r²SCAN+rVV10 gives the band of the Si-O stretch of OH bonded to Si (the lower in wavenumber of 2 such; one mode per cell) at the reacting site before the step O-Hf(C5H5)(NMe2)2* → O-HfH(C5H5)(NMe2)* + MeN=CH2 (earlier: HfCp(NMe2)3 binds at O-H and loses NMe2 as HNMe2) on hydroxylated (101) face of α-cristobalite SiO2 with 4.9 OH nm⁻² present as single silanols (1.6 nm² cell) (remark: not checked against measurements) an infrared intensity (per cell, field normal to the surface) of 29 km/mol. harmonic transition-state theory on optB88-vdW//rev-vdW-DF2 gives the reaction Hf(N(CH3)2)3(NH2)(Cp)* → Hf(N(CH3)2)2(NH2)(Cp)* + N(CH3)2* on Hf/N-terminated HfN(100) (remark: the same calculation in rev-vdW-DF2 missed its lab check on barriers) a log10 of the forward rate constant in s⁻¹ (200 °C) of 8.7, a log10 of the forward rate constant in s⁻¹ (300 °C) of 9.5, a log10 of the forward rate constant in s⁻¹ (400 °C) of 10.1 and a log10 of the backward rate constant in s⁻¹ (300 °C, per site at unit coverages) of 2.5. rev-vdW-DF2 predicts that HCOOH* → COOH* + H* on Mo(110) precovered with 5.3 I/nm² (1.12 nm² cell) (remark: not checked against measurements) has a reaction energy (each species adsorbed separately) of -0.56 eV. HSE06 predicts that Ga substituting for Mo (Ga_Mo) in molybdenite (MoS2) in P6_3/mmc (remark: a lower state may be missing; not checked against measurements) has a transition level below conduction band (-1/-2) of 0.44 eV. r2SCAN gives an O atom (bonded to 3 Ga; 3.75 Å from the defect) at interstitial H (charge +1; as a hydroxyl; nearest metals Ga at 2.5 Å, In at 2.6 Å, Ga at 2.6 Å, In at 2.6 Å and Ga at 2.7 Å) in amorphous ternary oxide containing indium and gallium in a mole ratio of 1 to 5 (remark: not checked against measurements; a learned potential made the glass; without the cell's charged background, about 0.2 eV higher per unit of positive charge; with the core hole its sign may differ) an initial-state O 1s binding-energy shift (relative to its element's mean in the defect-free film) of 0.24 eV and an initial-state O 1s binding-energy shift (relative to the same atom without the defect) of 0.16 eV. PBEsol ΔSCF on r²SCAN+rVV10 geometries gives a W atom (bonded to 6 F, and to Al of the surface) of intact adsorbed WF6 on Al(111) (clean surface) (coverage 0.91 per nm²) (remark: its lab check passed, but had no case like this; partly dissociated, with a bond stretched by over 18%; its calibration, in a metal, may not carry over; at best metastable, as a reacted form is lower; about the mean of a spin-split line; less sure for a transition metal in a compound) a core-level W 4f7/2 binding energy (from the Fermi level, calibrated to one measured line) of 33.28 eV. HSE06 on r²SCAN geometries predicts that an O atom (bonded to 2 In and 1 Ga; 3.75 Å from the defect) at an O vacancy (charge +2; the missing O was bonded to 2 In and 2 Ga; nearest metals In at 2.0 Å, Ga at 2.3 Å, Ga at 2.4 Å, In at 2.5 Å and In at 3.5 Å) in amorphous ternary oxide containing indium and gallium in a mole ratio of 1 to 2 (remark: such values missed their lab check; a learned potential made the glass) has a quadrupole coupling C_Q of ¹⁷O of 4.56 MHz. HSEsol gives Mg substituting for Al neighboring Hf substituting for Al (Mg_Al–Hf_Al) in AlN (in its lowest form at each charge) (remark: not checked against measurements) a lowest principal value of the elastic dipole (positive if it expands the crystal) (charge -1, Fermi level at the valence band top) of 8.4 eV, a middle principal value of the elastic dipole (positive if it expands the crystal) (charge -1, Fermi level at the valence band top) of 24.2 eV and a highest principal value of the elastic dipole (positive if it expands the crystal) (charge -1, Fermi level at the valence band top) of 24.5 eV.